Calculated properties

[optB86b-vdW+U] hexagonal LaCmBr₃Cl₃ (space group #174): largest local magnetic moment (spin contribution) = 6.881 μ_B
[DFT-r2SCAN] Hf4FeIr3 (space group I4/mmm) (remark: doubtful): bulk modulus B = 200 GPa
[optB88-vdW] tetragonal MgPbBi₂ (space group #123): mean atomic volume = 30.4 Å³ per atom
[DFT-HSE06] BaLa2O4 (space group Cmcm): calculated smallest direct gap = 4.133 eV